DFT results

At the r2SCAN meta-GGA level, an O atom (bonded to 2 In and 1 Ga at 1.84 to 2.17 Å) in InGaZnO$_{4}$ quenched into the amorphous state at 270 K ps⁻¹ (quenched, defect-free, sample ID 6) (remark: such values missed their lab check; a learned potential made the glass) shows a ¹⁷O quadrupolar coupling constant C_Q of 4.82 MHz and an EFG asymmetry parameter η of 0.19.
According to transition-state theory on r2SCAN+rVV10, the reaction O-H* + Ru(EtCp)2 → O-Ru(EtCp)* + EtCpH (Ru(EtCp)2 = bis(ethylcyclopentadienyl)ruthenium) at a full inhibitor layer of butyltrihydroxysilane (bound by Si(nBu)(OH)3 + H* → SiC4H11O2* + H2O; 2.8 per nm²), less one molecule per cell, on amorphous SiO$_{2}$ surface with an OH density of 4.1 nm⁻² (10 Pa gas pressure, 1.45 nm² cell) (remark: not checked against measurements; an unconfirmed saddle; one patch of a glass that a learned potential made; the separated products may be too high; the slab has a lower form; with estimated vibrations) has a log10 of the net rate per site in s⁻¹ at 150 °C, ignoring competing reactions of -17.2, a log10 of the net rate per site in s⁻¹ at 250 °C, ignoring competing reactions of -14.6 and a log10 of the net rate per site in s⁻¹ at 350 °C, ignoring competing reactions of -12.7.